At the r2SCAN+rVV10 level, Hf2Ta3Re (No. 166) shows a density of 15.87 g/cm³, an energy above competing phases of 4 meV/atom, a cohesive energy of 7.93 eV/atom and a states at Fermi level of 1.18 per eV per atom.

According to r²SCAN, CaMg2Pt2 (No. 123) has a density of 7.77 g/cm³, an energy above competing phases of 63 meV/atom, a cohesive energy of 4.20 eV/atom and a states at Fermi level of 0.31 per eV per atom.

According to r²SCAN, SrPt3B (No. 99) has a density of 13.69 g/cm³ and a states at Fermi level of 0.35 per eV per atom.

Experiment gives MgSiP2 (chalcopyrite, I-42d) a density of 2.3 g/cm³ (298 K, X-ray). According to r²SCAN, magnesium silicon phosphide (MgSiP2) (No. 115) has a density of 2.29 g/cm³, an energy above competing phases of 94 meV/atom and a cohesive energy of 3.72 eV/atom.